{"compound": "SnSSe", "space_group": "Cm, No. 8", "system": "+0.8% biaxial strain in the (001) plane", "method": "PBE+D3(BJ)", "electron effective mass m* [mₑ]": 0.40}